DFT results

1. hexagonal ScMnGe (P-62m): r²SCAN density of states within about 0.2 eV of the Fermi energy 0.578 states/eV per atom, spin polarization P close to the Fermi level -25.44 %, Hill-averaged shear modulus GH 64.26 GPa, polycrystalline Young's modulus (Hill) 155.0 GPa, single-crystal elastic constant C11 160.1 GPa, single-crystal elastic constant C12 40.55 GPa
2. triclinic C3H6N10Te3 (P1), under 2 GPa: DFT-LDA calculated Eg 0.00 eV